DFT results

transition-state theory on HSE06-D3(BJ)//r2SCAN+rVV10 predicts that the reaction CH3* + H* → CH4(g) (recombinative desorption) at two neighbouring atoms of a step's edge (Si-CH3 and Ge-H) on stepped Si(001)-(2×1) with nonrebonded SB steps, H-terminated except at the reaction site (surface supercell of 4.73 nm²) (remark: r2SCAN+rVV10 missed its lab check on barriers; a spin crossing wasn't calculated; a state with two lone dangling bonds may have a lower, spin-polarized form) has a log10 k (k in s⁻¹) at 400 °C of -7.0, a log10 k (k in s⁻¹) at 600 °C of -2.4, a log10 k (k in s⁻¹) at 800 °C of 0.5 and a log10 k (k in s⁻¹) at 1000 °C of 2.5.